DLPNO-CCSD(T)/CBS//B3LYP-D4 plus ωB97M-V/SMD solvation predicts that neutral Si–N hydrolysis of Si(NH2)2F-NHSiH3 (Si3N4 cluster model) in water (3 further explicit waters, in pure water, associative path) (remark: this method missed its lab check; the vibrations don't confirm a saddle) has a Gibbs energy of the fifth transition state relative to the separated reactants (Si-N breaks, 25 °C) of 25.6 kJ/mol. r²SCAN-D4/SMD//B3LYP-D4 predicts that the aqueous Ge(OH)F2-OGe(OH)3 + HF reaction (Ge–O cleavage, GeO2 cluster model) (3 further explicit waters, etchant at 1 mol/L, associative path) (remark: this method missed its lab check) has a Gibbs energy of the fifth transition state relative to the separated reactants (Ge-O breaks, 25 °C) of 1.0 kJ/mol and a Gibbs energy of the product complex relative to the separated reactants (25 °C) of -24.6 kJ/mol. LC-ωPBE-D3(BJ)/SMD//B3LYP-D4 gives aqueous Si–N bond cleavage in Si(NH2)3-NHSiH3 (Si3N4 cluster model) by H2O with the assistance of H3PO4 (3 further explicit waters, etchant at 1 mol/L, associative path) (remark: this method missed its lab check) a Gibbs energy of the fifth transition state relative to the separated reactants (H transfer, 25 °C) of -40.6 kJ/mol, a Gibbs energy of the fifth intermediate relative to the separated reactants (adduct, 25 °C) of -51.0 kJ/mol, a Gibbs energy of the sixth transition state relative to the separated reactants (Si-N breaks, 25 °C) of -18.6 kJ/mol and a Gibbs energy of the product complex relative to the separated reactants (25 °C) of -126.8 kJ/mol. r²SCAN-D4/SMD//B3LYP-D4 gives aqueous Si–N hydrolysis assisted by H3PO4 at the Si(OH)-NH corner site of a Si4(NH)6 cage cluster model of silicon nitride with the remaining corners capped by H (3 further explicit waters, etchant at 1 mol/L, associative path) (remark: this method missed its lab check; the vibrations don't confirm a saddle) a Gibbs energy of the fifth transition state relative to the separated reactants (Si-O breaks, 25 °C) of -7.4 kJ/mol. PBE0-D3(BJ)/SMD//B3LYP-D4 gives attack by H2O2, with retention of its O–O bond, that ruptures the Ge–O bond of a GeCl3-OGeH3 cluster representing GeO2 in aqueous medium (3 further explicit waters, etchant at 1 mol/L, associative path) (remark: this method missed its lab check; in ωB97M-V/SMD it lies below a neighboring minimum, so is no barrier from that side) a Gibbs energy of the fifth transition state relative to the separated reactants (H transfer, 25 °C) of 58.0 kJ/mol and a Gibbs energy of the sixth transition state relative to the separated reactants (H transfer, 25 °C) of 54.5 kJ/mol. LC-ωPBE-D3(BJ)/SMD//B3LYP-D4 gives H2PO4⁻-promoted hydrolytic scission of the Si–N bond of the Si3N4 model cluster SiF3-N(SiH3)2 in water (3 further explicit waters, etchant at 1 mol/L, associative path) (remark: this method missed its lab check; in ωB97M-V/SMD it lies below a neighboring minimum, so is no barrier from that side) a Gibbs energy of the fifth transition state relative to the separated reactants (Si-N breaks and H transfer, 25 °C) of 4.2 kJ/mol. LC-ωPBE-D3(BJ)/SMD//B3LYP-D4 predicts that aqueous-phase Ge-O bond scission by HF in the SiGe oxide model cluster GeF3-OSiH3 (3 further explicit waters, etchant at 1 mol/L, associative path) (remark: this method missed its lab check) has a Gibbs energy of the fifth transition state relative to the separated reactants (Ge-O breaks, 25 °C) of -3.5 kJ/mol and a Gibbs energy of the product complex relative to the separated reactants (25 °C) of -43.7 kJ/mol. PBE0-D3(BJ)/SMD//B3LYP-D4 predicts that Si-Si bond oxidation in an aqueous medium with HO2⁻ as the oxidant (silicon represented by a SiF3-SiH3 cluster) (3 further explicit waters, etchant at 1 mol/L, multistep oxidation) (remark: this method missed its lab check) has a Gibbs energy of the fifth transition state relative to the separated reactants (Si-O forms, Si-Si breaks, O-O breaks and H transfer, 25 °C) of -23.9 kJ/mol and a Gibbs energy of the product complex relative to the separated reactants (25 °C) of -579.2 kJ/mol.